CuC₂N₃ in Cmcm, +2% uniaxial strain along [001], other dimensions held
functional: HSE06+D3
calculated smallest direct gap: 4.083 eV

ZnGaAlS₄ in I4̄, -1.2% biaxial strain in the (001) plane
functional: r2SCAN
volume: 21 Å³ per atom

Na2MgH4 in I4/mmm
functional: RPA@PBEsol
remark: doubtful: it includes the strain energy of another functional's geometry
formation energy: -0.3 eV per atom

NiSeTe in P2₁3, at 7.5 GPa
functional: SOGGA
calculated band gap: 0.0 eV

SnBr2I2 in C2/c, at 1.5 GPa
functional: PET-OMAD-S+D3(BJ) (machine-learned potential)
volume: 32 Å³ per atom

ordered InP₀.₄Sb₀.₆ in Immm, +1.12% shear strain between [100] and [001]
functional: r2SCAN
mean distance to the nearest neighbour: 2.828 Å
shortest distance from P to its first shell of neighbours: 2.666 Å
longest distance from P to its first shell of neighbours: 2.927 Å

SbOCl in P4/nmm, on the lattice of SbOBr
functional: r2SCAN+D3(BJ)
onset of strong absorption (10 per μm): 3.725 eV
reflectance at 589 nm: 19.30 %
refractive index at 589 nm: 2.567
extinction coefficient at 589 nm: 0.000
refractive index at 193 nm: 1.724
extinction coefficient at 193 nm: 2.216

Ni₂SiO₄ in Fd3̄m, -0.5% uniaxial strain along [111]
functional: r2SCANh
calculated band gap: 3.9 eV

V₂MoTiN₄ in P6̄m2, on the lattice of V2MoCrN4
functional: LDA
calculated band gap: 0.0 eV

Cs2HfF4Cl2 in C2/m
functional: r2SCAN
bulk modulus: 15 GPa

SrSn3Ti4O12 in Amm2, at 4 GPa
functional: r2SCAN
lattice constant a: 7.703 Å
lattice constant b: 7.660 Å
lattice constant c: 8.361 Å
density: 5.569 g/cm³
mean distance to the nearest neighbour: 1.964 Å
shortest distance from Sn to its first shell of neighbours: 2.275 Å

BaCaTe2 in P4/mmm, on the lattice of BaSrTe2
functional: TPSSh
calculated smallest direct gap: 2.323 eV

Cd₃Hg₂Zn₃S₈ in P3m1, -1.5% uniaxial strain along [0001], other dimensions held
functional: PBEsol
hole mass (harmonic mean over directions): 0.275 m_e
energy relative to the unstrained cell: 2.174 meV/atom
uniaxial stress, positive in tension: -1.814 GPa

Au₂GaSb₂ in Cmc2₁
functional: r2SCAN
remark: without LO-TO splitting
highest zone-center phonon: 193 cm⁻¹

MnIrNiAl in Pmmm
functional: PBEsol+DMFT
largest lasting moment of a d shell in the paramagnet: 3.589 μB
largest instantaneous moment of a d shell: 3.740 μB

ZnNbF6 in Fm-3m
functional: rSCAN
remark: doubtful: the average over energy may be far from the value at the Fermi level itself, and can even change the other way
density of states within about 0.2 eV of the Fermi level: 1.860 states/eV per atom